Task: estimate the PBE+D3(BJ) result for Sb2OTe2 (P4/nmm) (lattice parameters set to Sb2OSe2 values) (remark: doubtful).
Answer: electronic density of states near the Fermi level (within about 0.2 eV) 0.142 states/eV per atom

Task: estimate the r2SCAN+D3(BJ) result for Ga3NAs2 (Imm2).
Answer: electronic density of states near the Fermi level (within about 0.2 eV) 0.013 states/eV per atom

Task: estimate the DFT (PBE) result for HfTiGe2 (Pmma) (+0.75% biaxial strain in the (001) plane).
Answer: electronic density of states near the Fermi level (within about 0.2 eV) 0.509 states/eV per atom, strain energy 1.426 meV per atom and average of the two in-plane principal stresses (tension taken as positive) 1.803 GPa

Task: estimate the DFT (r2SCAN) result for C15 ZrNi2 (at 6 GPa).
Answer: electronic density of states near the Fermi level (within about 0.2 eV) 0.925 states/eV per atom

Q: What does DFT (PBE) give for MoRu (R-3m) (lattice parameters set to TaRu values)?
A: The electronic density of states near the Fermi level (within about 0.2 eV) is 1.239 states/eV per atom and the avg. Fermi velocity vF is 4.981 10⁵ m/s.

Task: estimate the revPBE result for Pd6Ge2Si (P-6) (+1.5% biaxial strain in the (0001) plane).
Answer: electronic density of states near the Fermi level (within about 0.2 eV) 0.217 states/eV per atom

Task: estimate the TPSS result for Ga2SbCl (P-6m2).
Answer: electronic density of states near the Fermi level (within about 0.2 eV) 0.240 states/eV per atom

Q: What does DFT (PBEsol) give for Ta2CrN3 (P-62m)?
A: The electronic density of states near the Fermi level (within about 0.2 eV) is 0.312 states/eV per atom, the spin polarisation of the electronic states near the Fermi level is 60.85 % and the largest atomic spin magnetic moment is 1.616 Bohr magnetons.